r²SCAN+rVV10 predicts that a surface O atom (bonded to In, and to Mo of the adsorbate; 1.0 Å above the adsorbate-free surface's top heavy atom) beside reacted MoO2Cl2 (split into ClMoO2 (on In and O) and Cl (on In)) on bare bixbyite In2O3(111) (coverage 0.56 per nm²) (remark: other products may be lower) has an O–In bond length of 2.29 Å and a surface–adsorbate O–Mo bond length of 1.74 Å.